1. In3BiTe4 (I4/mmm): HISS electronic density of states near the Fermi level (within about 0.2 eV) 0.442 states/eV per atom
2. CaGeZn (#194): BEEF-vdW electronic density of states near the Fermi level (within about 0.2 eV) 0.240 states/eV per atom